DFT results

amorphous SiO2 with 4.1 OH/nm², reaction O-H* + HfCp2Cl2 → O-Hf(C5H5)Cl2* + CpH (HfCp2Cl2 = dichlorobis(cyclopentadienyl)hafnium) at a full inhibitor layer of bis(dimethylamino)dimethylsilane (bound by SiMe2(NMe2)2 + H* → SiC4H12N* + C2H7N; 2.1 per nm²), less one molecule per cell,, A = 1.45 nm² per cell by optB88-vdW//r²SCAN+rVV10 (remark: not checked against measurements; one patch of a glass that a learned potential made; the reference layer relaxed to a lower form; the slab has a lower form) => apparent activation energy relative to the separated reactants 0.33 eV, activation energy from the adsorbed state 1.45 eV, ΔE‡ shift of the TS level by the inhibitor (inhibited − uninhibited, best site on each) 0.42 eV, energy of the adsorbed products relative to the separated reactants -1.30 eV, ΔEr for non-interacting reactants going to non-interacting products -0.72 eV
pristine Ru(0001), reaction [C4H10O3P]H* + RuCp2 → [C4H10O3P]Ru(C5H5)* + CpH (RuCp2 = bis(cyclopentadienyl)ruthenium) at a full inhibitor layer of butylphosphonic acid (bound by BuPO3H2 → PC4H10O3* + ½ H2; 5.7 per nm²), A = 1.57 nm² per cell by rev-vdW-DF2//r²SCAN+rVV10 (remark: not checked against measurements; from a constrained structure, not a true saddle; the reference layer relaxed to a lower form) => apparent activation energy relative to the separated reactants 7.49 eV, activation energy from the adsorbed state 7.99 eV
amorphous HfO2 with 6.7 OH/nm², reaction O-H* + HfCp(NMe2)3 → O-Hf(C5H5)(NMe2)2* + HNMe2 (HfCp(NMe2)3 = (cyclopentadienyl)tris(dimethylamido)hafnium) at a full inhibitor layer of hexafluoroacetylacetone (enol) (bound by Hhfac + OH* → C5HO2F6* + H2O; 2.5 per nm²), less one molecule per cell,, A = 1.19 nm² per cell by HSE06-D3(BJ)//r²SCAN+rVV10 (remark: not checked against measurements; from a constrained structure, not a true saddle; one patch of a glass that a learned potential made; the reference layer relaxed to a lower form) => apparent activation energy relative to the separated reactants 0.14 eV, activation energy from the adsorbed state 1.14 eV, ΔE‡ shift of the TS level by the inhibitor (inhibited − uninhibited, best site on each) 1.89 eV
bare W(110), reaction Mo(NtBu)2(NMe2)2 → Mo(NtBu)(NMe2)2* + NtBu* (Mo(NtBu)2(NMe2)2 = bis(tert-butylimido)bis(dimethylamido)molybdenum) at a full inhibitor layer of trimethoxy(propyl)silane (bound by Si(nPr)(OMe)3 → SiC5H13O2* + CH2O* + ½ H2; 2.0 per nm²), less one molecule per cell,, 1.48 nm² cell by r²SCAN+rVV10 (remark: not checked against measurements; a higher saddle may lie on the way; the reference layer relaxed to a lower form) => apparent activation energy relative to the separated reactants -0.19 eV, activation energy from the adsorbed state 1.76 eV, ΔE‡ shift of the TS level by the inhibitor (inhibited − uninhibited, best site on each) 4.99 eV